Computed values

formula  system  theory  net Bader charge of the reacting Mo atom at the TS [e]  net Bader charge of the reacting C atom at the TS [e]  net Bader charge of the reacting H atom at the TS [e]
Mo(110), with half a layer of O in threefold hollows (2×1)  reaction Ru(EtCp)2 → C14H17Ru* + H* (by C-H scission, on the surface's metal atoms; Ru(EtCp)2 = bis(ethylcyclopentadienyl)ruthenium) at a full inhibitor layer of aniline (bound by aniline → C6H6N* + ½ H2; 3.9 per nm²), 1.82 nm² cell  r2SCAN+rVV10  0.62  -0.25  -0.31